DFT results

We ran TASK on r2SCAN geometries on AlN:Te (P63mc, [Te] = 3.0×10²¹ cm⁻³, 6.25% of N sites) (periodic array of neutral dopants, at the undoped r2SCAN lattice, no spin-orbit coupling) (remark: not checked against measurements; the structure may be peculiar to so small a cell) and found that its mean energy of the minority-spin Te p level in the valence band (above the valence band edge) is -0.080 eV, its bottom of the minority-spin Te p level in the valence band (above the valence band edge) is -0.62 eV, its top of the minority-spin Te p level in the valence band (above the valence band edge) is 0.25 eV, its filling of the minority-spin Te p level in the valence band is 100 % and its share on Te of the minority-spin Te p level in the valence band is 41 %.